Task: estimate the r2SCAN on r2SCAN+rVV10 geometries result for a C atom (in C10H31N5Ta; bonded to 3 H and N; one of 10 alike) of reacted Ta(NMe2)5 (turned into C10H31N5Ta (with H from the slab, on O)) on α-cristobalite SiO2 (101) with silanol number α_OH = 4.9 nm⁻² (single silanols) (coverage 0.61 per nm²) (remark: other products may be lower).
Answer: atoms-in-molecules (AIM) charge on C in the ground state 0.35 e, C Bader charge (core-hole state, incl. hole charge) -0.75 e, number of electrons gained by the adsorbate on core-hole formation from Bader analysis, which overestimates the charge transfer 0.10 and range of initial-state C 1s core-level shifts among like atoms (max − min) 0.37 eV

Q: What does r2SCAN-D4//ωB97X-D3(BJ) give for the gas-phase dissociation MoCl4(NMe2) → MoCl3(NMe2) + Cl (remark: not checked against measurements)?
A: The BDE at 0 K is 2.58 eV.

Q: What does CCSD(T)//ωB97X-D3(BJ) give for the reaction IrCl(PF3)(g) + e⁻ → IrCl(g) + PF3⁻(g) (remark: not checked against measurements)?
A: The E_th (thermochemical, 0 K) is 2.88 eV.

Q: What does r2SCAN+rVV10//rev-vdW-DF2 give for the reaction N2H4* → NH2NH* + H* on Mo(110) precovered with 10.7 O per nm² (1.12 nm² cell) (remark: the same calculation in rev-vdW-DF2 missed its lab check on clean surfaces' barriers; the layer has a lower arrangement that the search missed; the barrier may be too high, as the path starts above the reactants' lowest state; any barrier to entering the layer is left out)?
A: The E_TS relative to the gas-phase reactant is -1.06 eV.

Q: What does ωB97M-V//ωB97X-D3(BJ) give for the gas-phase dissociation Ir(thd)(CO)2⁺ → Ir(CO)2 + thd⁺ (rearranged) (thd: 2,2,6,6-tetramethyl-3,5-heptanedionato) (remark: not checked against measurements)?
A: The ΔE_diss(0 K) is 2.73 eV.

Q: What does PBEsol on r2SCAN+rVV10 geometries give for a free-standing (100) slab of tetragonal (P42/nmc) HfO2 with 8 cation layers (indexed on a 3.6 × 3.6 × 5.2 Å cell, with 3 × (O replaced by NH) on each face per 37 Å² cell) (remark: not checked against measurements)?
A: The parent bulk phase energy with the monoclinic (P21/c) bulk set to zero is 134.8 meV per cation.

Q: What does r2SCAN give for a Zn atom (bonded to 4 O; 1.80 Å from the defect) at an O vacancy (charge +2; the missing O was bonded to 1 In, 1 Ga and 2 Zn; nearest metals Zn at 1.8 Å, Zn at 1.8 Å, Ga at 2.7 Å, In at 3.0 Å and Zn at 3.0 Å) in InGaZnO4 quenched into the amorphous state at 3 K ps⁻¹ (remark: not checked against measurements; a learned potential made the glass; includes a lasting rearrangement of the glass; without the cell's charged background, about 0.2 eV higher per unit of positive charge; with the core hole its sign may differ)?
A: The initial-state Zn 1s core-level binding energy shift relative to the Zn average in the defect-free film is 0.47 eV and the Zn 1s binding energy shift in the initial-state approximation, relative to the same atom without the defect is 0.50 eV.

Task: estimate the ωB97M-V//ωB97X-D3(BJ) result for the gas-phase abstraction Ni(EtCp)2 + H → Ni(cyclo[C(CHCH3)CHCHCHCH])(EtCp) + H2 (remark: this method missed its lab check on transition metals' reaction enthalpies).
Answer: Δ_rH(298 K) -83.1 kJ/mol, reaction Gibbs free energy (T = 100 °C, p = 1 bar) -86.3 kJ/mol, reaction Gibbs free energy (T = 200 °C, p = 1 bar) -87.5 kJ/mol, reaction Gibbs free energy (T = 300 °C, p = 1 bar) -88.7 kJ/mol and reaction Gibbs free energy (T = 400 °C, p = 1 bar) -90.0 kJ/mol

Q: What does ωB97M(2)//PBE0-D3(BJ) give for the gas-phase reaction Ru(CH2CHCH2)2(cod) → Ru(CH2CHCH2)(cod) + CH2CHCH2 (cod: 1,5-cyclooctadiene) (remark: not checked against measurements; far from the other functionals)?
A: The Δ_rH(298 K) is 296.2 kJ/mol.

Task: estimate the r2SCAN+rVV10 result for a bilayer of WSSe (S-W-Se from the bottom) on WSe2 with its upper layer shifted 7/12 of the cell's long diagonal from AbA AbA stacking (sites lettered from the bottom, anions in capitals, strained to a common lattice, AbA BcB is at 1/3) (remark: not checked against measurements).
Answer: energy difference ΔE with respect to the AbA BcB stacking order 13.04 meV per unit cell, van der Waals gap (distance between facing atomic planes) 3.258 Å and ΔV (top vacuum − bottom vacuum) 680.6 mV

Q: What does r2SCAN give for the (30-34)[1-210] symmetric tilt grain boundary in hcp Ru (remark: this method missed its lab check)?
A: The grain boundary energy is 1.779 J m-2 and the ΔV/A is 0.25 Å.

Task: estimate the PBEsol on r2SCAN geometries result for Mo migration by the vacancy mechanism in TiSi2 [Fddd] (on Ti's site, paired with a vacancy of Ti, axes a < b < c, rich limits set by the pure elements or spontaneous vacancies, ignoring other compounds) (remark: the same calculation in r2SCAN missed its lab check; diffusion in real samples may be far faster).
Answer: activation energy for diffusion including vacancy formation in the titanium-rich limit 9.25 eV and activation energy for diffusion including vacancy formation in the silicon-rich limit 7.24 eV

Task: estimate the r2SCAN+rVV10 result for a C atom (in C6H6N; bonded to H and 2 C; one of 5 alike) of the adsorbed product of the step OH* + aniline → NHPh* + H2O on hydroxyl-covered β-Ga2O3(010) slab with 5.8 terminal and 5.8 bridging OH per nm² of surface (coverage 0.73 per nm²) (remark: the product may have lower forms).
Answer: length of the C–H bond 1.09 Å, shortest C–C bond 1.39 Å, upper end of the C–C bond-length range 1.41 Å and Δz above the uppermost heavy atom of the adsorbate-free surface 1.4 Å

Task: estimate the a collision-limit estimate on CCSD(T)//PBE0-D3(BJ) result for the gas-phase reaction Pb(NEt2)2 → Pb(NEt2) + NEt2 (remark: not checked against measurements).
Answer: upper bound on log10(k∞/s⁻¹) at 200 °C -0.8, upper bound on log10(k∞/s⁻¹) at 300 °C 2.9 and upper bound on log10(k∞/s⁻¹) at 400 °C 5.4

Task: estimate the PBE0-D3(BJ)//ωB97X-D3(BJ) result for gaseous RhOBr (name: bromooxorhodium) (remark: not checked against measurements).
Answer: ionisation energy (vertical) 9.76 eV, vertical electron affinity 2.35 eV, adiabatic electron affinity 2.92 eV and vertical detachment energy of the anion 3.22 eV

Task: estimate the r2SCAN+rVV10 result for a rutile-based superlattice of TiO2 and HfO2 layered parallel to the (101) plane (2 and 1 cation planes in turn, stress-free, space group P21/c) (remark: not checked against measurements; the rutile cell can't hold a distortion that may lower it).
Answer: average Ti bond length 1.960 Å, shortest Ti–X bond (X = any bonded atom) 1.905 Å, effective coordination number (ECoN) of Ti 5.9, greatest distance of any Ti atom from its ideal site 0.09 Å, average Hf bond length 2.068 Å and shortest Hf–X bond (X = any bonded atom) 2.052 Å

Q: What does PBEsol give for lutetium-doped Hf0.5Zr0.5O2, monoclinic P21/c polymorph, 18.8% cation-site substitution, 4.69% of O sites vacant as compensation (stress-free, one quasi-random Hf13Zr13Lu6O61 cell) (remark: not checked against measurements; the monoclinic phase is strongly distorted)?
A: The smallest pseudocubic lattice constant is 5.172 Å, the intermediate pseudocubic lattice constant is 5.182 Å and the longest pseudocubic axis is 5.311 Å.

Task: estimate the ωB97M-V//r2SCAN+rVV10 result for the etch reaction NiCl2(s) + 2 Htfac(g) → Ni(tfac)2(g) + 2 HCl(g) (tfac = trifluoroacetylacetonate) of bulk NiCl2 crystal [R-3m] (remark: only r2SCAN+rVV10 has a lab check's verdict; another spin state is close in energy).
Answer: overall energy of reaction per atom etched 2.06 eV

Q: What does HSE06 give for the point defect C_O in ordered Hf0.5Zr0.5O2 [No. 2] (an ordered alloy, on the 2i site with 1 Hf + 2 Zr + 1 O neighbours at a mean 2.20 Å)?
A: The closest carbon–oxygen distance, charge state +2 is 1.44 Å, the Δr(C) from the lattice site, q = +2 is 1.27 Å, the closest carbon–oxygen distance, charge state +1 is 1.40 Å, the Δr(C) from the lattice site, q = +1 is 0.97 Å, the closest carbon–oxygen distance, charge state 0 is 1.53 Å and the Δr(C) from the lattice site, q = 0 is 0.92 Å.

Task: estimate the PBE0-D3(BJ)/SMD//B3LYP-D4 result for the aqueous cleavage of the Si-O bond of Si(OH)3-OH by acid hydrolysis with H3O⁺ (3 further explicit waters, etchant at 1 mol/L, an alternative to the lowest path found, associative path) (remark: this method missed its lab check; probably too high, as the hydronium must stay beside the bond).
Answer: ΔG‡(25 °C, largest rise from reactants or any earlier minimum) 72.3 kJ/mol

Task: estimate the RPBE result for an O dangling bond (backed by one Si) near the interface of SiO2 on Si(001) (3.8 Å into the amorphous SiO2 from interface 1, total charge 0, reaction: O-H → bare O + H on a nearby anion) (remark: one path at one site in one model; a route with other bond changes is lower; not checked against measurements).
Answer: barrier for the forward reaction 2.44 eV and reverse activation energy 0.34 eV

Q: What does r2SCAN give for a Zn atom (bonded to 4 O at 1.97 to 2.04 Å) in a-InGaZnO (In:Ga:Zn = 1:1:2) (defect-free, quenched sample 4) (remark: such values missed their lab check; a learned potential made the glass)?
A: The ⁶⁷Zn quadrupole coupling constant (C_Q) is 28.1 MHz and the asymmetry η_Q of the quadrupole coupling tensor is 0.29.

Task: estimate the r2SCAN result for Si [No. 227] (under a constant hydrostatic tension of 2 GPa, in tension along [100], other stresses relaxed, stress and strain counted from the hydrostatic state).
Answer: lowest normal-mode frequency of a small supercell at tensile strain ε = 25% (centre-of-mass translations omitted, negative for an unstable mode) 3.53 THz

Q: What does HSE06 ΔSCF give for the mean line of the regular Si atoms inside the amorphous Si2N2O in a stack of Si2N2O on Si(001) (remark: one small model of the interface; the frozen core made Si's shifts 12% too large in test molecules; includes this model's interface dipole)?
A: The Si 2p CLS vs. mean BE inside the Si is 2.82 eV.

Q: What does r2SCAN with semicore states give for a Zn atom (bonded to 4 O at 1.96 to 2.17 Å) in amorphous Ga-Zn oxide (Ga:Zn = 1:5) (defect-free, quenched sample 1) (remark: such values missed their lab check; a learned potential made the glass; the sign means little, as η is near 1)?
A: The ⁶⁷Zn quadrupole coupling constant (C_Q) is -15.2 MHz.

Q: What does transition-state theory on optB88-vdW//r2SCAN+rVV10 give for the reaction MoCl5 → MoCl4* + Cl* at a full inhibitor layer of butanethiol (bound by BuSH + OH* → C4H9S* + H2O; 5.7 per nm²) on native cobalt oxide, modelled as wurtzite CoO(0001) with 5.7 bridging OH/nm² (1.40 nm² cell, gas at 10 Pa) (remark: not checked against measurements; a higher saddle may lie on the way; a surface atom is drawn up, over an unknown barrier; from a constrained structure, not a true saddle; its electronic state is in doubt; other bonds change too; the product can fall back, so it assumes a further step that takes 1 s; the top may be a constrained point on the way into the layer; this method nearly closes the oxide's gap; with estimated vibrations)?
A: The log10 of net reaction events per site per second at 250 °C, disregarding competing reactions is -16.1, the log10 of net reaction events per site per second at 400 °C, disregarding competing reactions is -12.6 and the log10 of net reaction events per site per second at 550 °C, disregarding competing reactions is -11.0.

Task: estimate the a collision-limit estimate on ωB97M-V//PBE0-D3(BJ) result for the gas-phase reaction SiMe3(NHtBu) → SiMe3 + NHtBu (remark: not checked against measurements).
Answer: upper bound on log10(k∞/s⁻¹) at 200 °C -27.9, upper bound on log10(k∞/s⁻¹) at 300 °C -19.5 and upper bound on log10(k∞/s⁻¹) at 400 °C -13.7

Q: What does B2GP-PLYP-D3(BJ)//ωB97X-D3(BJ) give for the gas-phase dissociative ionization e⁻ + Mo(CO)5(PMe3) → Mo(CO)4(PMe3)⁺ + CO + 2 e⁻ (remark: not checked against measurements)?
A: The E_th (thermochemical, 0 K) is 9.27 eV.

Task: estimate the RPBE//rev-vdW-DF2 result for the reaction 3 IrH(PF3)4(g) + 5 SiH4(g) → Ir3Si5(s) + 12 PF3(g) + 23/2 H2(g) (remark: this method missed its lab check, putting depositions too far uphill).
Answer: electronic energy of reaction 0.35 eV, ΔG at 200 °C with each gas at 1 bar -10.81 eV, ΔG at 300 °C with each gas at 1 bar -12.88 eV and ΔG at 400 °C with each gas at 1 bar -14.96 eV

Q: What does RPBE//r2SCAN+rVV10 give for the reaction Al* + CH3COOH(g) → Al(CH3COO)* + H* (on O) at a top Al atom (originally bonded to 3 O) on bare amorphous Al2O3 (1.11 nm² cell) (remark: not checked against measurements; one patch of a glass that a learned potential made)?
A: The reaction energy for uptake of the ligand is -1.78 eV.

Q: What does PBEsol + transition-state theory with r2SCAN vibrations give for CoSi2 [Fm-3m] (0.2 at.% excess Si) (remark: the same calculation in r2SCAN missed its lab check on diffusion in compounds; the vibrations may not be converged with the k-points; a lower path may exist)?
A: The lg D of Co at 100 °C, mass-transport diffusivity rather than tracer diffusivity, D in cm² s⁻¹ is -38.2, the lg D of Co at 300 °C, mass-transport diffusivity rather than tracer diffusivity, D in cm² s⁻¹ is -26.1 and the lg D of Co at 400 °C, mass-transport diffusivity rather than tracer diffusivity, D in cm² s⁻¹ is -22.7.

Task: estimate the LC-ωPBE-D3(BJ)/SMD//B3LYP-D4 result for aqueous-phase silicon–oxygen bond cleavage by HF in hydrogen silsesquioxane modeled as the SiH2(OSiH3)–OSiH3 cluster (3 further explicit waters, etchant at 1 mol/L, associative path) (remark: this method missed its lab check).
Answer: reactant-complex free energy at 25 °C, referenced to the free reactants 33.2 kJ/mol, relative Gibbs free energy of TS1 (Si-F bond forming and 2 H transfers, 25 °C, separated reactants set to zero) 50.9 kJ/mol, ΔG_IM relative to the sum of the isolated reactants (adduct intermediate, T = 25 °C) 46.4 kJ/mol, ΔG(TS2, Si–O cleavage + 2 H transfers) vs. separated reactants at 25 °C 46.4 kJ/mol and relative Gibbs energy of the post-reaction complex (25 °C, separated reactants as zero) 27.7 kJ/mol